[HSE06] AgAlGeO4 (space group I-4), ε_biax = -2.4% in the (001) plane: computed smallest direct gap = 2.376 eV